Simulation summary

Formula & System & Functional & Remark & Atomic spin population (Voronoi partitioning) [electrons] \\
\hline
4H-silicon carbide & complex of a F interstitial defect and a Ti substitutional on Si, 4H polytype, charge 0, spin 1/2, on the quasi-cubic site of Si, about Cs symmetry, nucleus: Si with 4 C at 1.81 to 1.96 Å and 1 Ti at 2.58 Å, 2.58 Å from the atom with the most spin & r²SCAN on HSE06 geometries & this charge is never the stable one & 0.042 \\